First-principles data

When W4Mo (space group C2/m) is calculated with DFT (PBE), the closest atom–atom distance is 2.752 angstrom. When Al1 Mg1 Pt2 (space group No. 4) is calculated with r2SCAN meta-GGA, the closest atom–atom distance is 2.555 angstrom. We ran DFT (PBEsol) on P2 Pd1 (space group No. 15) and found that its closest atom–atom distance is 2.216 angstrom. When Bi2 In2 Ni3 (space group No. 12) is calculated with DFT (PBEsol), the closest atom–atom distance is 2.586 angstrom. We ran DFT (PBE) on O6 Si2 Sn1 (space group No. 15) and found that its closest atom–atom distance is 1.621 angstrom. When NiWO4 (space group P2/c) is calculated with DFT (PBE), the closest atom–atom distance is 1.828 angstrom. When beta-SbO2 (space group C2/c) is calculated with DFT (PBEsol), the closest atom–atom distance is 1.990 angstrom. When Ge1 Si1 Ti2 (space group No. 10) is calculated with DFT (PBE), the closest atom–atom distance is 2.603 angstrom.